DFT results

We ran rVV10 on C28H26Pb2 (space group No. 2) and found that its bulk modulus is 12 GPa.
When CoCu3Pd2Sn6 (space group No. 156) is calculated with MACE-MPA-0 (machine-learned potential), the bulk modulus is 85 GPa.
We ran PET-OMat-S (machine-learned potential) on Al12V (space group No. 204) and found that its bulk modulus is 79 GPa.
We ran PBEsol on Mg2SnY3 (space group No. 164) and found that its bulk modulus is 54 GPa.
When CaSc2Zn6 (space group No. 191) is calculated with MACE-MPA-0 (machine-learned potential), the bulk modulus is 58 GPa.
When Cr4BC (space group P4/mbm) is calculated with r2SCAN, the bulk modulus is 326 GPa.
We ran rVV10 on CuFePb (space group P4/nmm) and found that its bulk modulus is 69 GPa.
We ran PET-OMat-S (machine-learned potential) on Nb3Cr8Zn (space group P3m1) and found that its bulk modulus is 199 GPa.